| crystal | symmetry | functional | result |
|---|---|---|---|
| AgCuGaZn | F-43m, No. 216 | r²SCAN | Cu 3d orbital occupancy per atom 9.8; Cu 3d-band center vs. EF (occupied states) -3.60 eV; Ag 4d orbital occupancy per atom 9.8; Ag 4d-band center vs. EF (occupied states) -6.07 eV; Zn 3d orbital occupancy per atom 10; Zn 3d-band center vs. EF (occupied states) -8.16 eV |
| NiO9Rh2Sr3 | P-3m1, No. 164 | r2SCAN+U | Ni 3d orbital occupancy per atom 8.1; Ni 3d-band center vs. EF (occupied states) -3.59 eV; Rh 4d orbital occupancy per atom 6.7; Rh 4d-band center vs. EF (occupied states) -4.70 eV; O 2p orbital occupancy per atom 5.0; O 2p-band center vs. EF (occupied states) -3.15 eV |
| Au4CaGaZn2 | R-3m, No. 166 | r²SCAN | Ga 4p orbital occupancy per atom 2.7; Ga 4p-band center vs. EF (occupied states) -4.31 eV |
| RbAgSO4 | P31c | r²SCAN | O 2p orbital occupancy per atom 4.9; mean energy of the filled oxygen 2p states measured from the valence band edge -3.42 eV |
| WNi9Sn2 | P4/mmm | r²SCAN | Sn 5p orbital occupancy per atom 3.0; Sn 5p-band center vs. EF (occupied states) -4.80 eV |
| Au2NiO6Tl | C2/c, No. 15 | r2SCAN+U | Au 5d orbital occupancy per atom 8.7; mean energy of the filled gold 5d states measured from the valence band edge -4.20 eV; O 2p orbital occupancy per atom 4.9; mean energy of the filled oxygen 2p states measured from the valence band edge -3.49 eV |
| Br2Cl4Cs2Se | I4/mmm, No. 139 | r2SCAN+rVV10 | Cs 5p orbital occupancy per atom 6.0; mean energy of the filled cesium 5p states measured from the valence band edge -6.30 eV; Se 4p orbital occupancy per atom 3.1; Br 4p orbital occupancy per atom 5.4; mean energy of the filled bromine 4p states measured from the valence band edge -1.10 eV; Cl 3p orbital occupancy per atom 5.4 |
| CoTiV | Cmcm, No. 63 | r²SCAN | Ti 3d orbital occupancy per atom 3.0; Ti 3d-band center vs. EF (occupied states) -2.06 eV; V 3d orbital occupancy per atom 4.0; V 3d-band center vs. EF (occupied states) -1.62 eV; Co 3d orbital occupancy per atom 7.8; Co 3d-band center vs. EF (occupied states) -2.60 eV |
| K4O19S4V2 | P-1, No. 2 | r²SCAN | O 2p orbital occupancy per atom 4.8; mean energy of the filled oxygen 2p states measured from the valence band edge -2.75 eV |
| Ga4Ir5Zn | P4/mmm, No. 123 | r²SCAN | Ga 4p orbital occupancy per atom 2.2; Ga 4p-band center vs. EF (occupied states) -5.45 eV |
| Cs3La2NpSe6 | C2/m | r2SCAN+rVV10 | Cs 5p orbital occupancy per atom 6.0; mean energy of the filled cesium 5p states measured from the valence band edge -9.11 eV; La 5d orbital occupancy per atom 1.7; La 4f orbital occupancy per atom 0.2; mean energy of the filled lanthanum 4f states measured from the valence band edge -1.79 eV; Np 6d orbital occupancy per atom 1.8 |
| BaGa4Pt2Rh | R-3m, No. 166 | r²SCAN | Ba 5p orbital occupancy per atom 5.9; Ba 5p-band center vs. EF (occupied states) -13.66 eV; Rh 4d orbital occupancy per atom 8.4; Rh 4d-band center vs. EF (occupied states) -2.76 eV; Pt 5d orbital occupancy per atom 9.0; Pt 5d-band center vs. EF (occupied states) -3.80 eV |